SnTiCl₆ (tin titanium chloride) [Fm-3m] by DFT (r2SCAN) => ΔHf -1.43 eV/atom